Calculated properties

## amorphous InGaZnO4 (cooled at 270 K/ps), O atom (neighbours Ga at 1.83 Å (which has 3 O), In at 2.17 Å (6 O), In at 2.21 Å (5 O), In at 2.21 Å (6 O); 2.88 Å from the defect) at an O vacancy (charge +1; the missing O was bonded to 1 In, 1 Ga and 1 Zn; nearest metals Zn at 1.7 Å, Ga at 2.1 Å, In at 2.5 Å, Ga at 3.2 Å and Ga at 3.5 Å)
DFT (r2SCAN) results
remark: a learned potential made the glass; this form is never the stable one in HSE06
s contribution to the local spin moment in the PAW sphere: 0.006 electrons
p-orbital spin population in the atom's PAW sphere: 0.060 electrons

## aqueous [Cr(NH3)(OH)(H2O)4]²⁺, octahedral, quartet
ωB97M-V/SMD//B3LYP-D4 with no outer waters results
WBI(Cr–NH3): 0.42
Wiberg bond order of the Cr–hydroxide bond: 0.70
minimum chromium–water Wiberg bond index: 0.25
highest WBI among the Cr–H2O bonds: 0.33

## layered hexagonal GaN, held flat, with Si substituted on 6.25% of cation sites and 2.08% of cation sites left vacant for charge compensation, stress-free, one quasi-random Ga44Si3N48 cell
DFT (PBEsol) results
remark: the same calculation in HSE06 missed its lab check
theoretical band gap E_g (counting any defect levels): 1.3 eV

## amorphous sp² network of BN, reaction B-N + H2 → B-H + H-N of one molecule with one B-N bond, at one 1.45 Å bond picked as typical, with the attacked B bonded to 3 N, and the leaving N to 3 B at angles of 116° and 130° to the bond
rev-vdW-DF2 on r²SCAN+rVV10 geometries results
remark: not checked against measurements; the glass is a bond-switching model
relative energy ΔE of the reactant complex (free gas + empty glass = 0): 1.26 eV

## Au, substitutional iron
DFT (PBEsol) results
remark: this method missed its lab check
elastic dipole P, with P_ij = P δ_ij (positive for expansion of the host): -4.2 eV

## surface-bound NO on the (111) facet of platinum, 1.29 nm² cell
r²SCAN+rVV10//rev-vdW-DF2 results
remark: a forced packing, past saturation
average E_ads at 13.2 adsorbates/nm², negative for exothermic adsorption: -1.30 eV
average E_ads at 14.8 adsorbates/nm², negative for exothermic adsorption: -1.08 eV

## Si, substitutional zinc adjacent to substitutional arsenic, charge 0, spin 1/2, about Cs symmetry, nucleus: As with 3 Si at 2.39 Å and 1 Zn at 2.45 Å, part of the defect, 3.93 Å from the atom with the most spin
DD-PBE0 on HSE06 geometries results
C_Q(⁷⁵As): -101 MHz
∫(ρ↑ − ρ↓) dV over the atom's Voronoi cell: 0.005 electrons

## gaseous SnFBr2, name: dibromofluorotin
binary-encounter-Bethe (BEB) theory on Hartree-Fock orbitals with an ωB97M-V threshold results
remark: not checked against measurements
10 eV total electron ionisation (EI) cross-section: 0.0392 Å²
12 eV total electron ionisation (EI) cross-section: 0.268 Å²
15 eV total electron ionisation (EI) cross-section: 1.93 Å²
20 eV total electron ionisation (EI) cross-section: 4.82 Å²
30 eV total electron ionisation (EI) cross-section: 8.50 Å²
50 eV total electron ionisation (EI) cross-section: 11.2 Å²

## reaction Pt(CH3)2(cod)* → Pt(CH3)(cod)* + CH3* on Si-terminated PtSi(011) (axes b < a < c), cod: 1,5-cyclooctadiene
harmonic transition-state theory on r²SCAN+rVV10//rev-vdW-DF2 results
remark: the same calculation in rev-vdW-DF2 missed its lab check on barriers; it probably has a faster way to split; DFT didn't follow the whole path
log10(k_1/s⁻¹), forward step, T = 200 °C: 8.1
log10(k_1/s⁻¹), forward step, T = 300 °C: 8.9
log10(k_1/s⁻¹), forward step, T = 400 °C: 9.5
log10 of the reverse rate constant in s⁻¹ at 300 °C, per site at unit coverages: -5.5
log₁₀ of the surface reaction probability per collision from the gas phase at 300 °C: 0.0

## α-quartz SiO2(0001) with a geminal silanol density of 9.7 nm⁻², F atom (bonded to B; one of 3 alike) of intact adsorbed BF3, coverage 0.70 per nm²
HSE06 ΔSCF on r²SCAN+rVV10 geometries results
remark: not checked against measurements
F 1s BE shift (reference: F attached to B in BF3 vapor): -2.93 eV

## H atom transfer from adsorbed CH2CHNCH2 to the Si-terminated NiSi2(111) surface, leaving CH2CNCH2*
rev-vdW-DF2 results
remark: not checked against measurements
reaction energy for separately adsorbed reactants and products: 0.62 eV

## clean (111) surface of copper in comparison with amorphous SiO2 bearing 4.1 OH per square nanometer, initial uptake of bis(tert-butylimido)bis(dimethylamido)molybdenum with no inhibitor, precursor at 10 Pa
transition-state theory on optB88-vdW//r²SCAN+rVV10 (no better than guessing on published processes) results
remark: r2SCAN+rVV10 missed its lab check on sticking probabilities; first steps on ideal surfaces, not a film's selectivity; one patch of a glass that a learned potential made; the limits are for a further step that takes 1 s or no time; the slab has a lower form; this approach missed its lab check on selectivity; uptake on SiO2 may be too high
lower limit of the common logarithm of the Cu(111)-to-SiO2 uptake-rate ratio at 250 °C: -4.0
lower limit of the common logarithm of the Cu(111)-to-SiO2 uptake-rate ratio at 350 °C: -6.1
upper bound on log10 of the uptake-rate ratio, Cu(111) to SiO2, at 250 °C: -3.0
upper bound on log10 of the uptake-rate ratio, Cu(111) to SiO2, at 350 °C: -3.9

## the reaction Ru(chd)* → Ru* + chd* on Ru(0001) precovered with 1.9 C6H6 per nm², 1.59 nm² cell, chd: 1,3-cyclohexadiene
harmonic transition-state theory on RPBE//rev-vdW-DF2 results
remark: the saddle is mainly another motion than the bond's breaking
log10(k_1/s⁻¹), forward step, T = 200 °C: -19.2
log10(k_1/s⁻¹), forward step, T = 300 °C: -13.8
log10(k_1/s⁻¹), forward step, T = 400 °C: -10.0
log10 of the reverse rate constant in s⁻¹ at 300 °C, per site at unit coverages: -0.5

## the reaction SiCH3* + H* → CH4* + Si* on Si-terminated tetragonal MoSi2(112) precovered with 14.5 O per nm², 1.24 nm² cell
harmonic transition-state theory on r²SCAN+rVV10//rev-vdW-DF2 results
remark: the same calculation in rev-vdW-DF2 missed its lab check on clean surfaces' barriers; the surface itself rearranges; the layer rearranges into a higher form than its reference, and a lower one may exist; the layer has a lower arrangement that the search missed; may include a further rebuilding of the surface; a lower minimum lies just before the saddle
log10 of the forward rate constant in s⁻¹ at 200 °C, per site at unit coverages: -4.2
log10 of the forward rate constant in s⁻¹ at 300 °C, per site at unit coverages: -1.1
log10 of the forward rate constant in s⁻¹ at 400 °C, per site at unit coverages: 1.1

## an isolated pair of neutral Co and Hg atoms, lowest electronic state found, spin-unrestricted
scalar-relativistic r²SCAN results
remark: spin-contaminated, so the true ground state's may differ
N_α − N_β at R = 1 Å: 1
N_α − N_β at R = 1.1 Å: 1
N_α − N_β at R = 1.5 Å: 1
N_α − N_β at R = 1.6 Å: 1

## amorphous In-Ga-Zn oxide (In:Ga:Zn = 4:2:3), Ga atom (bonded to 5 O at 1.86 to 2.13 Å), defect-free, quenched sample 6
r²SCAN with semicore states results
remark: such values missed their lab check; a learned potential made the glass
⁷¹Ga quadrupole coupling C_Q (eQV_zz/h): -20.4 MHz

## bcc Mo(110) / 44.3 O atoms per nm² / bcc W(110) junction, listed from the bottom up, strained by up to 0.3%, close-packed rows parallel
LDA + Landauer transport results
remark: the same calculation in r2SCAN missed its lab check on sharp joins of pure metals; an idealized interface; its magnetic state is unsure; a lower structure may exist
RA of the spin-up channel alone: 12.4 fΩ m²
AR_↓: 12.2 fΩ m²

## bare W(110), reaction HfCp(OMe)3 → Hf(C5H5)(OMe)2* + OMe* (HfCp(OMe)3 = (cyclopentadienyl)trimethoxohafnium) at a full inhibitor layer of acetic acid (bound by AcOH → C2H3O2* + ½ H2; 7.4 per nm²), less one molecule per cell,, 1.48 nm² cell, gas at 10 Pa
transition-state theory on optB88-vdW//r²SCAN+rVV10 results
remark: not checked against measurements; from a constrained structure, not a true saddle; the inhibitors move aside, over an unknown barrier; with estimated vibrations
log10(k/s⁻¹) from the adsorbed state at 250 °C: -26.7

## one adsorbed Pt atom on an Ag(111) substrate, unreacted with the surface
RPBE results
remark: the same calculation in r2SCAN+rVV10 missed its lab check
adsorption energy relative to the isolated gas-phase atom (positive = exothermic): 3.19 eV

## bare (010) surface of NiSi (space group Pnma, b < a and b < c), Si atom (in SiH; bonded to H, and to 4 Ni and Si of the surface) of reacted SiH2 (split into SiH (on Ni and Si) and H (on Ni)), coverage 0.89 per nm²
r²SCAN ΔSCF on r²SCAN+rVV10 geometries results
remark: not checked against measurements; the thin slab distorts; the surface is metastable, as it has a lower form; other products may be lower
work-function-corrected Si 2p3/2 binding energy shift vs. Si with 2 bonded H neighbours in SiH2 vapour (Φ of the adsorbate-free surface added): -3.82 eV
initial-state Si 2p3/2 CLS vs Si bonded to 2 H in SiH2(g), after adding Φ of the adsorbate-free surface: 0.50 eV
screening contribution ΔE_scr to the Si 2p3/2 XPS shift from Si with 2 H nearest neighbours in SiH2 vapour, after adding the surface's pre-adsorption work function: -4.32 eV

## rutile SnO2 in P42/mnm, Fe on Sn's site, charge +1, 3 unpaired electrons, no free-carrier scattering, 1e20 defects/cm³
r²SCAN + T-matrix and Boltzmann transport results
remark: this method missed its lab check on dopants that give free carriers; the defect's scattering is probably a little low; leaves out scattering by the defect's spin or reorientation; the change in the bonds probably reaches beyond the atoms calculated
κ_L (⊥ c, 300 K): 33.3 W/mK
c-axis lattice thermal conductivity κ_L at room temperature: 47.1 W/mK

## c-In2O3, carbon-for-oxygen substitution adjacent to an aluminum-for-indium substitution, charge +2, on the In site with 6 O at 2.13 to 2.23 Å
DFT (r2SCAN) results
Bader charge of one In atom 3.3 Å from the defect center (lower value of the 2 types at that distance): 1.60 e
Bader charge of one In atom 3.3 Å from the defect center (higher value of the 2 types at that distance): 1.91 e
average partial charge from Bader analysis of 2 oxygen atoms 3.5 Å away from the defect center: -1.27 e
net Bader charge of one indium atom located 3.5 Å from the centre of the defect: 1.90 e
net Bader charge of one oxygen atom located 3.8 Å from the centre of the defect: -1.26 e
average partial charge from Bader analysis of 2 indium atoms 3.8 Å away from the defect center: 1.92 e

## oxygen at the Σ3 (111)[1-10] symmetric tilt grain boundary in fcc aluminum, one solute atom per 0.83 nm²
DFT (PBEsol) results
remark: only its sign in r2SCAN was checked against measurements
solute-induced change in the work of separation per solute atom in the Rice-Wang model, lowest-energy site on either fracture surface (negative = embrittling): -0.74 eV

## gaseous Ta(NEt)(NEt2)3
PBE0-D3(BJ) results
electric dipole moment: 1.48 D
energy of the highest occupied molecular orbital: -5.64 eV
theoretical energy difference between the LUMO and the HOMO: 5.39 eV
zero-point energy (ZPE): 1277.8 kJ/mol
S°_298: 752 J/(mol K)
strongest IR band position (harmonic): 3120 cm^-1

## amorphous HfO2 on amorphous Al2O3, Hf atom (bonded to 5 O at 2.01 to 2.26 Å; 2.0 Å from the defect's centre; 2.1 Å into the amorphous HfO2 from the interface) at an O vacancy (charge +1; spin moment 1 μB; 3.1 Å into the amorphous HfO2 from the interface) in a stack
PBEsol ΔSCF on HSE06 geometries results
remark: atoms' shifts narrowly missed their lab check; one small model of the interface; the frozen core made Hf's shifts 21% too large in test molecules
initial-state component of the Hf 4f binding-energy shift, referenced to the average peak position inside the pristine a-HfO2: 0.65 eV
final-state relaxation component of the hafnium 4f photoemission shift from the average line inside the amorphous HfO2 before the defect is introduced: -0.38 eV

## the gas-phase reaction BH2(iBu) → BH3 + Me2C=CH2
ωB97M(2)//PBE0-D3(BJ) results
remark: not checked against measurements
ΔH(298 K) of reaction: 122.6 kJ/mol

## tantalum palladium selenide Ta2PdSe6 in C2/m, r2SCAN structure, axes b < c < a
HSE06 + Boltzmann transport with a constant mean free path results
remark: not checked against measurements; without dispersion, so weakly bound layers or chains may lie too far apart
Δρ_⊥/ρ_0 (orbital, averaged over three axes, Bλ = 100 T·nm): 4.4 %
Δρ_⊥/ρ_0 (orbital, averaged over three axes, Bλ = 1000 T·nm): 95 %
longitudinal orbital MR ratio [ρ(B) − ρ(0)]/ρ(0) at Bℓ = 100 T nm, three-axis mean: 4.6 %
longitudinal orbital MR ratio [ρ(B) − ρ(0)]/ρ(0) at Bℓ = 1000 T nm, three-axis mean: 63 %

## reaction CN* → C* + N* on Si-terminated TiSi(210) (axes b < c < a)
rev-vdW-DF2 results
remark: not checked against measurements; the surface itself rearranges
reaction energy for separately adsorbed reactants and products: -0.12 eV

## the gas-phase silylation Hf(CH3O)4 + Si2H6 → Hf(CH3O)3(SiH3) + SiH3OCH3
CCSD(T)//ωB97X-D3(BJ) results
remark: not checked against measurements
molar reaction enthalpy Δ_rH at T = 298 K: 68.3 kJ/mol

## the gas-phase ligand exchange Ta(CH3)3Cl2 + BH3 → TaH(CH3)3Cl + BH2Cl
collision-limit rate theory on ωB97M-V//ωB97X-D3(BJ) results
remark: not checked against measurements; no saddle was found, and the real rate may be far lower
log₁₀ of an upper limit to the reaction efficiency per collision at 100 °C in the high-pressure limit: -10.2
log₁₀ of an upper limit to the reaction efficiency per collision at 200 °C in the high-pressure limit: -7.8
log₁₀ of an upper limit to the reaction efficiency per collision at 300 °C in the high-pressure limit: -6.1
log₁₀ of an upper limit to the reaction efficiency per collision at 400 °C in the high-pressure limit: -5.0

## a-In-Zn-O (In:Zn = 2:1) containing an O_i defect, at a site where it rests at charge 0 as a peroxide ion, with O bonded to In at 2.11 Å, In at 2.23 Å, and O bonded to Zn at 1.97 Å, In at 2.20 Å, Fermi level at the conduction band minimum, against ½O2
DD-PBE0 results
remark: a learned potential made the glass; not checked against measurements, and a related check on crystals missed; a single hole may be bound too weakly; one site in one model
ΔE_f (charge -1): 0.44 eV

## polar orthorhombic (Pca21) HfO2 with Y on 3.12% of the cation sites and Ta on 3.12% of the cation sites, stress-free, one quasi-random Hf30YTaO64 cell, single domain, axis 1 the long one and 3 along the polarization as counted from fluorite
DFT (PBEsol) results
remark: not checked against measurements
stiffness matrix element C11: 384 GPa
stiffness matrix element C22: 395 GPa
stiffness matrix element C33: 383 GPa
stiffness matrix element C23: 130 GPa
stiffness matrix element C13: 117 GPa
stiffness matrix element C12: 151 GPa